At the DFT-r2SCAN level, SrHgF4 in P4/mmm shows a heat of formation of -2.9 eV per atom.
At the PBEsol+DMFT level, La2RhGa in Amm2 shows a largest long-lived d-shell local moment in the paramagnetic state of 0.000 Bohr magnetons, a largest equal-time local magnetic moment of any d shell of 1.189 Bohr magnetons and a m*/m_band of 1.014.
According to DFT-r2SCAN, PdNi2Ga in P4/mmm (biaxially strained by -1.6% in the (110) plane) has an ε⊥ (normal to the (110) plane) of 1.439 %.
According to r²SCAN+rVV10, Y2AgGe in Amm2 has a heat of formation of -0.7 eV per atom.
According to DFT-PBEsol, ordered MgSe0.5Te0.5 in R-3m (at 1 GPa) has a lowest optical-branch frequency at the BZ center (negative for an imaginary mode) of 83.28 1/cm.
At the RS-DDH level, Rb2LiIrBr6 in P-3m1 (biaxially strained by +2.4% in the (11-20) plane) shows a calculated bandgap of 4.3 eV.
At the DFT-r2SCAN level, SrSnS2 in P4/mmm shows a cell volume per atom of 26 Å³ per atom.
According to optB88-vdW, Zn2YSnN in P4/mmm has a calculated bandgap of 0.0 eV.